Computed values

Formula; Space group; experiment; Theory; Bulk modulus [GPa]
CrPt₇; Fm3̄m, cubic; -; MACE-MPA-0 (machine-learned potential); 250
ordered Mg₀.₅Hg₀.₅Se; Cm, monoclinic; -; MACE-MPA-0 (machine-learned potential); 41
potassium bromide (KBr); R3m, rhombohedral; KBr (Fm-3m): bulk modulus = 14.9 GPa (298 K, adiabatic, from single-crystal elastic constants, ultrasonic); GGA-PBEsol; 15
BaGa₂Te₄; Cccm, orthorhombic; -; GGA-PBEsol; 24
Zr3Pd2In; P4/mmm; -; GGA-PBEsol; 118
CrMo₂C₂; C2/m, monoclinic; -; MACE-MPA-0 (machine-learned potential); 220
KNa₂Au₃P₂; R3̄m, rhombohedral; -; SG4; 36
Sc₄ZrTi₃Co₈; Pm3̄m, cubic; -; GGA-PBEsol; 149
KRbLi₂Te₂; P4mm, tetragonal; -; HSE; 19
Hf₃Cu₂Al₇; R3̄m, rhombohedral; -; GGA-PBEsol; 126
MnPtS₄; P2/m, monoclinic; -; r²SCAN+rVV10; 41
Na₄NiPtSe₄; Cm, monoclinic; -; r²SCAN; 38
Li₃PS₃O; Cm, monoclinic; -; MACE-MPA-0 (machine-learned potential); 37
CaMgAg₅; I4̄m2, tetragonal; -; GGA-PBEsol; 77
La₂Au₆Al; P3̄m1, trigonal; -; GGA-PBEsol; 107
TaRuCoGa; F4̄3m, cubic; -; SevenNet-0 (machine-learned potential); 214
BaAs₂Te₂Se₆; P1̄, triclinic; -; GGA-PBEsol; 21
Sc₂Zn₃Al; P6₃/mmc, hexagonal; -; MACE-MPA-0 (machine-learned potential); 77
BaPt₂As₂; I4/mmm, tetragonal; -; GGA-PBEsol; 113
magnesium orthosilicate (Mg₂SiO₄); P3̄m1, trigonal; Mg2SiO4 (forsterite, Pnma): bulk modulus = 128.6 GPa (298 K, adiabatic); rigid-ion Morse (force field); 114
LaZrNi₄Ga₂; P6̄m2, hexagonal; -; GGA-PBEsol; 118
CdZn4O5; I-4; -; MACE-MPA-0 (machine-learned potential); 118
Li₂BaCaP₂; C2/m, monoclinic; -; r²SCAN; 47
wolframite-type magnesium molybdate; P2/c, monoclinic; -; GGA-PBEsol; 137